Computed values

Compound  Case  Theory  Remark  Largest kinetic energy acquired by a recoiling O atom of the target [eV]  Largest kinetic energy acquired by a recoiling Hf atom of the target [eV]  Largest kinetic energy acquired by a recoiling F atom of the target [eV]
fluorinated (-111) surface of monoclinic HfO2 with 18.3 fluorine atoms per square nanometer  one impact of a neutral 25 eV He atom, along the normal, straight-in line passing 1.14 Å from F (z = +1.0 Å) and 1.30 Å from Hf (z = −0.5 Å), z from the top, slab at 0 K  r2SCAN molecular dynamics  the total energy wasn't well conserved; one trajectory, not a mean  3.24  0.51  1.01